silicon-doped Hf0.25Zr0.75O2 in the polar Pca2_1 phase, Si on 6.25% of cation sites, fully relaxed Zr23Hf7Si2O64 supercell, one special quasi-random structure
functional: DFT-HSE06
remark: not checked against measurements; the polar phase is strongly distorted; a more distorted form of the stress-free polar phase is lower
lattice constant a: 5.313 Å
lattice constant b: 5.017 Å
lattice constant c: 5.053 Å

nonpolar layered hexagonal ZnO in which the layers are held flat, sodium substitutes for 8.33% of the cations and 4.17% of the oxygen sites are left empty to compensate, fully relaxed Zn44Na4O46 supercell, one special quasi-random structure
functional: r2SCAN+rVV10
remark: not checked against measurements
lattice constant a: 3.450 Å
lattice constant c: 4.421 Å

silicon-doped, cation-deficient ZnO, hexagonal BN-like polymorph with planarity enforced, 4.17% dopant and 4.17% compensating vacancies on cation sites, fully relaxed Zn44Si2O48 supercell, one special quasi-random structure
functional: DFT (LDA)
remark: not checked against measurements
lattice constant a: 3.356 Å
lattice constant c: 4.402 Å

rs-Al0.75Sc0.25N doped with 2.08 cation% Ca and 2.08 anion% O, fully relaxed Al35Sc12CaN47O supercell, one special quasi-random structure
functional: r2SCAN+rVV10
remark: not checked against measurements
lattice constant a: 4.188 Å

Zn0.67Mg0.33O in the sodium chloride structure with Li occupying 8.33% of the cation positions and 4.17% of the O positions left vacant to balance the charge, fully relaxed Zn28Mg16Li4O46 supercell, one special quasi-random structure
functional: DFT-r2SCAN
remark: not checked against measurements
lattice constant a: 4.239 Å

(Mg, V)-codoped AlN in the rocksalt structure (8.33% and 4.17% of cation sites, respectively), fully relaxed Al42Mg4V2N48 supercell, one special quasi-random structure
functional: DFT-r2SCAN
remark: not checked against measurements
lattice constant a: 4.068 Å

GaN in the flat-layer P6_3/mmc-type hexagonal structure (planarity imposed), with Ca on 8.33% and Hf on 8.33% of cation sites, -2% biaxial strain relative to the wurtzite phase's (0001) plane, one Ga40Ca4Hf4N48 SQS cell
functional: r2SCAN+rVV10
remark: not checked against measurements
lattice constant a: 3.197 Å
lattice constant c: 5.313 Å

zinc blende ZnO with Co on 4.17% of the cation sites, stress-free, one quasi-random Zn46Co2O48 cell
functional: r2SCAN+rVV10
remark: not checked against measurements
lattice constant a: 4.539 Å